## Cs2SnTeS2 (C2/m)
r2SCAN+rVV10 results
hole mass (along b): 0.58 m_e
hole mass (at 2° from [10−1]): 1.9 m_e
hole mass (at 19° from [101]): 4.7 m_e

## BeH4Mg (I41/amd, tetragonal)
r²SCAN results
hole mass (in the ab plane): 1.1 m_e
hole mass (along c): 0.64 m_e